First-principles data

Mg3CdSe4 (P-43m), (110) surface by r²SCAN+rVV10 → γ_surf 0.60 J m-2
ordered Hf₀.₇₅Ti₀.₂₅N (R-3m), dilute solid solution of ruthenium by r²SCAN → Ru solution energy E_sol 2.38 eV, enthalpy of solution of Ru at saturation 2.38 eV, Ru solute misfit volume ΔV -2.4 Å³
Tl2CdCl8 (C2/m) by HSE → computed direct gap Eg^dir 3.09 eV, computed band gap with SOC 3.05 eV
Zr₃TaSe₈ (R-3m) by r²SCAN+D4 → magnetic moment per atom 0.00 μ_B/atom
LaZn₃In(110) surface (Cmme) by r²SCAN (remark: on (110), next to La and Zn) → EFS(NH₃ dissociation, adjacent fragments, r²SCAN) -0.94 eV
NaCaLuF₆ (P3) by HSE → computed direct gap Eg^dir 9.82 eV, computed band gap with SOC 9.80 eV
Ba₃Sr₄O₇ (R-3m) by a fit to the RPA's screening (on r²SCAN's bands) → screening parameter μ 1.36 Å⁻¹
KGd(CO₃)F₂(031) surface (Fddd) by r²SCAN → γ_surf 0.47 J m-2
Magnéli phase V₆O₁₁, transition: Curie by HSE06 fit to orders → Curie temperature TC in the mean-field approximation (energy-mapping method, HSE06) 142 K, paramagnetic Curie temperature θp by energy-mapping analysis with HSE06 94 K; vs measured: Curie-Weiss temperature = -30 K (fit above the metal-insulator transition)
Ga₃VO₇ (R3m) by r²SCAN → mean atomic volume 11.9 Å3/atom
MgAlSiN₃ (P2₁) by HSE06+D3 → formation enthalpy -1.46 eV atom⁻¹
CdAl₄P₄Se (Cm) by HSE → computed VBM–CBM gap 2.52 eV
TiSnO4 (Cmmm) by HSE → computed direct gap Eg^dir 3.43 eV
BiScS₂ (P2₁/m) by r²SCAN+rVV10 → formation enthalpy -1.43 eV atom⁻¹
SbAsSe₃(301) surface (Pnma) by r²SCAN+rVV10 → γ_surf 0.26 J m-2
Rb₄Au₆Se₃S₂(10-10) surface (P31m) by the study of adsorption in HSE06+D4 (starting from r²SCAN+rVV10's structures) → HSE06-D4 adsorption energy of CO -0.44 eV
SrRu₂O₆ (P-31m) by r²SCAN → magnetic moment per atom 0.00 μ_B/atom
GdCdIn₂(110) surface (Cmcm) by r²SCAN → work function Φ 4.03 eV
In₄AsSe₃ (I4/mmm), neutral vacant indium site by r²SCAN+rVV10 with the RPA's correction → In vacancy formation energy with RPA correction 0.14 eV
Ba₃Pt₄As₄(013) surface (Immm) by r²SCAN → work function Φ 2.66 eV
Ba3PdAs2 (Pnma) by r²SCAN+rVV10 → mass per unit volume 5.91 g/cm³, energy relative to competing phases 2 meV per atom, cohesive energy (E_coh) 4.07 eV atom⁻¹
Sc4CoPt3 (Pmmm) by r²SCAN → mean atomic volume 17.3 Å3/atom
ScGa(BO3)2 (R-3) by r²SCAN+rVV10 → mass per unit volume 4.19 g/cm³, energy relative to competing phases 4 meV per atom, cohesive energy (E_coh) 6.56 eV atom⁻¹
Pb₄InTe₅ (C2/m) by r²SCAN+rVV10 → magnetic moment per atom 0.00 μ_B/atom